{"formula": "the reaction C2H5* + O* → C2H4* + OH* on Mo(321)", "xc": "optB88-vdW//rev-vdW-DF2", "remark": "not checked against measurements", "reaction energy (each species adsorbed separately) [eV]": 0.51}
{"formula": "freestanding ZrO2 membrane with (101) faces and 3 cation layers, derived from the tetragonal P42/nmc polymorph", "case": "top and bottom surfaces each with 4 H2O added per 45 Å², Miller indices of the 3.6 × 3.6 × 5.2 Å cell", "xc": "r2SCAN+rVV10", "remark": "not checked against measurements", "effective coordination number in cation layer 1 (counted from the surface, mean of both faces)": 6.0, "effective coordination number in cation layer 2 (counted from the surface, mean of both faces)": 6.4}
{"formula": "gas-phase reaction [CoI2]2 → 2 CoI2", "xc": "a collision-limit estimate on PBE0-D3(BJ)", "remark": "not checked against measurements; a ground state's spin is unsure; spin-orbit coupling is treated only roughly", "log10 of an upper bound on the high-pressure rate constant in s⁻¹ (200 °C)": 2.0, "log10 of an upper bound on the high-pressure rate constant in s⁻¹ (300 °C)": 4.8, "log10 of an upper bound on the high-pressure rate constant in s⁻¹ (400 °C)": 6.7}
{"formula": "nickel disilicide", "sg": "Fm-3m, #225", "case": "random substitution of silicon by germanium, 5.8 defects per 100 lattice sites, i.e. 9% of the Si sublattice, static lattice, directionally averaged", "xc": "r2SCAN + Kubo-Greenwood on PBEsol geometries", "remark": "not checked against measurements; the extrapolation to zero broadening is over 20% unsure; may be somewhat high, as the method gives the perfect crystal a resistivity too", "residual resistivity [μΩ cm]": 7.6, "residual resistivity per defect concentration [μΩ cm per % of sites]": 1.3}